Simulation summary

When hexagonal yttrium hexacyanocobaltate (YCo(CN)6) (P6_3/mmc, #194) is calculated with DFT-r2SCAN, the distance to the convex hull is 235 meV/atom, the cohesive energy of the solid is 6.08 eV/atom and the ρ_calc is 1.63 g/cc.